DFT results

At the r2SCAN+rVV10 level, AlMe2(OiPr) adsorbed on fluorinated β-Ga2O3(010), with 2.9 terminal F and 8.7 bridging F per nm² (coverage 0.73 per nm², reacted: split into AlC4H10O (on F and Ga) and CH3 (on Ga), 1 Al-C bond opened) (remark: not checked against measurements; counts from the monomer, though the vapour can be largely dimers; the surface is metastable, as it has a lower form; other products may be lower) shows a reactive adsorption energy from the gas (negative if exothermic) of -4.27 eV.
At the RPBE-D3//r2SCAN+rVV10 level, SF<sub>6</sub>/Si(100)-(2×1) with NH<sub>2</sub> and H on opposite ends of each dimer and every NH<sub>2</sub> on the same side of the row (coverage 0.85 per nm², reacted: split into SF4 (unbound) and 2 × F (on Si), 2 S-F bonds opened) (remark: not checked against measurements; other products may be lower) shows a reactive adsorption energy from the gas (negative if exothermic) of -4.23 eV.
At the HSE06-D3//r2SCAN+rVV10 level, SiCl2 adsorbed on α-cristobalite SiO2(101) with 2.4 OSiMe3 and 2.4 OH per nm² (coverage 0.61 per nm², reacted: SiCH3Cl2 (with CH3 from the surface, on Si)) (remark: not checked against measurements; one of several forms of this termination; other products may be lower) shows a reactive adsorption energy from the gas (negative if exothermic) of -2.04 eV.
According to RPBE-D3//r2SCAN+rVV10, InMe3 adsorbed on chlorinated rutile TiO2(110), with 2.6 terminal Cl and 2.6 bridging Cl per nm² (coverage 0.87 per nm², reacted: split into InCH3 (on Cl and O) and C2H6 (unbound), 2 In-C bonds opened and 1 C-C bond formed) (remark: not checked against measurements; depends on the slab's thickness; other products may be lower) has a reactive adsorption energy from the gas (negative if exothermic) of -2.91 eV.
According to r2SCAN+rVV10, SiMe3Cl adsorbed on bare bixbyite Y2O3(111) (coverage 0.52 per nm², reacted: split into SiC3H9 (on O and Y) and Cl (on Y), 1 Si-Cl bond opened) (remark: not checked against measurements; other products may be lower) has a reactive adsorption energy from the gas (negative if exothermic) of -3.74 eV.
According to vdW-DF2, TaCl<sub>5</sub>/RuAl(110), clean surface (coverage 1.00 per nm², reacted: split into TaCl4 (on Al and Ru) and Cl (on Al and Ru), 1 Ta-Cl bond opened) (remark: the same calculation in r2SCAN+rVV10 missed its lab check; other products may be lower) has a reactive adsorption energy from the gas (negative if exothermic) of -2.35 eV.
At the r2SCAN+rVV10 level, GaEt3 adsorbed on Mo(110), with half a layer of O in threefold hollows (2×1) (coverage 0.89 per nm², reacted: split into GaC4H10 (on O) and C2H5 (on Mo), 1 Ga-C bond opened) (remark: not checked against measurements; other products may be lower) shows a reactive adsorption energy from the gas (negative if exothermic) of -2.08 eV.
At the RPBE-D3//r2SCAN+rVV10 level, hexafluoroacetylacetone (enol) adsorbed on fluorinated wurtzite ZnO(10-10), with 11.9 F per nm² (coverage 0.75 per nm², reacted: split into C5HO2F6 (on Zn) and H (on O), 1 O-H bond opened) (remark: not checked against measurements; the surface is metastable, as it has a lower form; other products may be lower) shows a reactive adsorption energy from the gas (negative if exothermic) of -0.44 eV.
According to HSE06-D3//r2SCAN+rVV10, HfCl<sub>4</sub>-adsorbed hydroxylated bixbyite In<sub>2</sub>O<sub>3</sub> (111) surface, 3.4 bridging OH groups/nm² (coverage 0.56 per nm², reacted: split into HfCl3 (on In and O) and Cl (on In), 1 Hf-Cl bond opened) (remark: not checked against measurements; other products may be lower) has a reactive adsorption energy from the gas (negative if exothermic) of -3.79 eV.
At the vdW-DF2 level, HF adsorbed on bare ZrN(100) (coverage 0.73 per nm², reacted: split into F (on Zr) and H (on Zr), 1 F-H bond opened) (remark: the same calculation in r2SCAN+rVV10 missed its lab check) shows a reactive adsorption energy from the gas (negative if exothermic) of -2.97 eV.
At the rev-vdW-DF2 level, SiCl<sub>4</sub>/IrO<sub>2</sub>(110), clean surface (coverage 0.83 per nm², reacted: split into SiCl3 (on Ir and O) and Cl (on Ir), 1 Si-Cl bond opened) (remark: the same calculation in r2SCAN+rVV10 missed its lab check; the thin slab distorts; other products may be lower) shows a reactive adsorption energy from the gas (negative if exothermic) of -3.51 eV.
At the rev-vdW-DF2 level, GaCl3 adsorbed on bare TiN(100) (coverage 0.86 per nm², reacted: split into GaCl (on Ti) and 2 × Cl (on Ti), 2 Ga-Cl bonds opened) (remark: the same calculation in r2SCAN+rVV10 missed its lab check; counts from the monomer, though the vapour can be largely dimers; other products may be lower) shows a reactive adsorption energy from the gas (negative if exothermic) of -3.25 eV.